{"formula": "Hf2TaTiO8", "sg": "C222", "xc": "r²SCAN", "largest atomic spin magnetic moment [Bohr magnetons]": 0.824}
{"formula": "Ag2MnSiSSe3", "sg": "Cm", "xc": "PBEsol+SOC", "largest atomic spin magnetic moment [Bohr magnetons]": 4.164, "largest magnitude of the atomic orbital moment μL [Bohr magnetons]": 0.007}